Compound, Space group, Theory, Formation enthalpy [eV atom⁻¹]
Al6Ga2Ni, P-62m, DFT-PBEsol, -0.19